First-principles data

rev-vdW-DF2 run on Ge6STe5 (space group P1), neutral germanium monovacancy (site 6 of 6), 24-atom cell, from the pure elements (remark: doubtful: it includes the strain energy of another functional's geometry) finished: E_form = 0.4 eV
SevenNet-0 (machine-learned potential) run on InGa6P3Sb4 (space group Cm), neutral Ga-on-P antisite (site 1 of 3), 42-atom cell, from the pure elements finished: E_form = 1.0 eV
DFT (LDA) run on Hf3TiS7Se (space group Cm), neutral sulfur monovacancy (site 6 of 7), 36-atom cell, from the pure elements (remark: doubtful: it includes the strain energy of another functional's geometry) finished: E_form = 3.0 eV
r2SCAN+SOC run on Hf2Ta2C3 (space group P-1), neutral Hf interstitial, 35-atom cell, from the pure elements (remark: doubtful: it includes the strain energy of another functional's geometry) finished: E_form = 8.1 eV
DFT (LDA) run on Pb4SeTe3 (space group Cmmm), neutral lead monovacancy (next to 2 Se and 4 Te), 32-atom cell, from the pure elements (remark: doubtful: it includes the strain energy of another functional's geometry) finished: E_form = 2.3 eV
vdW-DF2 run on HfZr5N3 (space group Cmmm), neutral Hf vacancy, 36-atom cell, from the pure elements (remark: doubtful: it includes the strain energy of another functional's geometry) finished: E_form = 2.9 eV
TM run on Hg4S2SeTe (space group I-42m), neutral S vacancy, 32-atom cell, from the pure elements (remark: doubtful: it includes the strain energy of another functional's geometry) finished: E_form = 0.8 eV
r2SCAN+rVV10 run on MgPb3Sn2Te6 (space group P-1), neutral tellurium monovacancy (next to 3 Pb and 3 Sn), 36-atom cell, from the pure elements (remark: doubtful: it includes the strain energy of another functional's geometry) finished: E_form = 2.4 eV
MACE-MPA-0 (machine-learned potential) run on InGa3AlN5 (space group R3m), neutral gallium monovacancy (site 1 of 3), 40-atom cell, from the pure elements finished: E_form = 6.7 eV
N12 run on TaMoS2Se2 (space group Pmc21), neutral antisite selenium on the sulfur sublattice (next to 1 Mo and 2 Ta), 24-atom cell, from the pure elements (remark: doubtful: it includes the strain energy of another functional's geometry) finished: E_form = 0.3 eV
DFT-HSE06 run on Sc3In5 (space group Cmmm), neutral indium monovacancy (site 3 of 3), 32-atom cell, In-rich (remark: doubtful: it includes the strain energy of another functional's geometry) finished: E_form = 1.6 eV
r2SCAN-L run on TaSiC2 (space group P-4m2), neutral silicon monovacancy, 32-atom cell, from the pure elements (remark: doubtful: it includes the strain energy of another functional's geometry) finished: E_form = 4.8 eV
DFT-r2SCAN run on Ga3Al3PAs5 (space group P1), neutral P-on-Al antisite (site 2 of 3), 24-atom cell, from the pure elements finished: E_form = 3.1 eV
DFT-PBEsol run on Zn5S2SeTe2 (space group R3m), neutral tellurium monovacancy (site 2 of 2), 40-atom cell, from the pure elements finished: E_form = 2.7 eV
DFT-PBEsol run on Ta4Al2CN (space group P-3m1), neutral native nitrogen interstitial, 32-atom cell, from the pure elements finished: E_form = -1.3 eV
DFT-HSE06 run on Cu3P (space group P63cm), neutral copper monovacancy (site 4 of 4), 24-atom cell, P-rich (remark: doubtful: it includes the strain energy of another functional's geometry) finished: E_form = -0.2 eV